| Formula | Symmetry | Case | Functional | Result |
|---|---|---|---|---|
| Ni2PCl | P-4m2 | +3% biaxial (001) strain at constant perpendicular cell length | PBE | ΔE vs. the undeformed cell 11.20 meV/atom; average in-plane normal stress (+ tensile, − compressive) 3.757 GPa |
| MgMn6Sn6 | P6/mmm | -1.5% biaxial (0001) strain at constant perpendicular cell length | MACE-MPA-0 (machine-learned potential) | ΔE vs. the undeformed cell 4.509 meV/atom; average in-plane normal stress (+ tensile, − compressive) -2.737 GPa |
| Sc3AlN4 | P-43m | +1.5% uniaxial strain along [110] | SevenNet-0+D3(BJ) (machine-learned potential) | ΔE vs. the undeformed cell 1.349 meV/atom; uniaxial tensile stress (negative in compression) 2.148 GPa |
| In2GaAlO6 | P-6m2 | +3.6% biaxial strain parallel to (0001) | PBE+D3(BJ) | ΔE vs. the undeformed cell 24.02 meV/atom; average in-plane normal stress (+ tensile, − compressive) 8.471 GPa |
| YSc7N8 | P2/m | -1.5% biaxial strain parallel to (001) | PBEsol | ΔE vs. the undeformed cell 8.252 meV/atom; average in-plane normal stress (+ tensile, − compressive) -7.502 GPa |
| In2PAs | P3m1 | -1.5% axial strain along [0001] at fixed cross-section | LDA | ΔE vs. the undeformed cell 2.231 meV/atom; uniaxial tensile stress (negative in compression) -1.885 GPa |
| GdFePt | Imma | -1.2% biaxial strain parallel to (001) | PET-OMat-S (machine-learned potential) | ΔE vs. the undeformed cell 3.102 meV/atom; average in-plane normal stress (+ tensile, − compressive) -2.376 GPa |
| Ba2ZrTiO6 | P4/mmm | -1% biaxial strain parallel to (001) | SevenNet-0 (machine-learned potential) | ΔE vs. the undeformed cell 2.850 meV/atom; average in-plane normal stress (+ tensile, − compressive) -3.264 GPa |